Computed values

NaLiNb2O6 (space group R3), neutral Li-on-Nb antisite (site 1 of 2), 40-atom cell, from the pure elements
functional: BLYP
remark: doubtful: it includes the strain energy of another functional's geometry
formation energy: 11.25 eV